Simulation summary

* reaction Ru(EtCp)(dmpd)* + O* → Ru(dmpd)* + cyclo[C(CH2CH3)(O)CHCHCHCH]* on Ru(10-15), dmpd: 2,4-dimethylpentadienyl: RPBE//rev-vdW-DF2 (remark: this method puts whole depositions too far uphill) reaction energy for separately adsorbed reactants and products 0.17 eV